Computed values

Ti10CuSn7 (space group P-31m); DFT (r2SCAN); volume 18.3 Å³/atom
Nb5FeRu10B4 (space group #83); DFT (r2SCAN); electronic density of states at the Fermi level N(EF) 0.31 per eV per atom
Au3SbTe (space group R3m); r2SCAN+rVV10; mean Bader basin volume V_Bader of Au 27.7 Å³; mean Bader basin volume V_Bader of Sb 24.7 Å³; mean Bader basin volume V_Bader of Te 29.2 Å³
La2NbIr4Ge3 (space group #115); DFT (r2SCAN); La 5d PDOS at EF (states/eV/La atom) 0.87; La 4f PDOS at EF (states/eV/La atom) 0.12; Nb 4d PDOS at EF (states/eV/Nb atom) 2.08; Ir 5d PDOS at EF (states/eV/Ir atom) 0.43; Ge 4s PDOS at EF (states/eV/Ge atom) 0.036; Ge 4p PDOS at EF (states/eV/Ge atom) 0.29
AgZn (space group #63); DFT (r2SCAN); ε2 at 0.5 eV excluding the intraband (Drude) term 18; ε2 at 0.75 eV excluding the intraband (Drude) term 9.1; ε2 at 1 eV excluding the intraband (Drude) term 13; ε2 at 1.25 eV excluding the intraband (Drude) term 15; ε2 at 1.5 eV excluding the intraband (Drude) term 12; ε2 at 2 eV excluding the intraband (Drude) term 11
RbTlThBr6 (space group #163); r2SCAN+rVV10; volume 40.5 Å³/atom
Pd3TlH (space group Pm-3m); DFT (r2SCAN); Pd 4d PDOS at EF (states/eV/Pd atom) 0.056; Tl 6s PDOS at EF (states/eV/Tl atom) 0.042; Tl 6p PDOS at EF (states/eV/Tl atom) 0.14; H 1s PDOS at EF (states/eV/H atom) 0.013
Ni7SbP2 (space group I4/mmm); DFT (r2SCAN); 400–700 nm absorption cross section per volume of a sphere in water in the small-particle limit 20 μm²/μm³; 700–1350 nm absorption cross section per volume of a sphere in water in the small-particle limit 6.3 μm²/μm³
Ba2Rh3 (space group #164); r2SCAN+rVV10; Rh–Rh nearest-neighbor distance 2.60 Å; shortest Ba–Rh bond length 2.85 Å
tetragonal boropollucite CsSi2BO6; DFT (r2SCAN); Pugh's ratio B/G 1.68; longitudinal sound velocity 6.88 km s⁻¹; S-wave velocity VS 3.96 km s⁻¹; average elastic wave velocity vm 4.40 km s⁻¹; Debye temperature 547 K; minimum lattice thermal conductivity 1.4 W m-1 K-1
Sc2Fe2Ge2C (space group #12); DFT (r2SCAN); elastic constant C44 105 GPa; elastic constant C55 70.5 GPa; elastic constant C66 69.0 GPa; elastic constant C15 16.7 GPa; elastic constant C25 2.6 GPa; elastic constant C35 3.8 GPa
La2Ni3ZnGa4 (space group #115); DFT (r2SCAN); lightness (L*) 78; CIELAB a* 5; yellowness (b*) 6; chroma in the CIE L*a*b* colour space 8
Ca2Ag9Zn3 (space group #21); DFT (r2SCAN); resistivity × MFP, worst axis 15.8 ×10⁻¹⁶ Ω m²
BI3 (space group #176); r2SCAN+rVV10; average Bader charge of B 0.56 e; average Bader charge of I -0.19 e
CaYAu2Ga4 (space group #38); DFT (r2SCAN); bulk modulus 89 GPa
NaAg2 (space group #227); DFT (r2SCAN); electronic density of states at the Fermi level N(EF) 0.27 per eV per atom